Calculated properties

| Formula | Symmetry | Functional | Average DOS within approximately ±0.4 eV of the Fermi level [states/eV per atom] |
|---|---|---|---|
| ordered Ti1.5Zr0.5NbN3 | P3m1, No. 156 | DFT-PBE | 0.434 |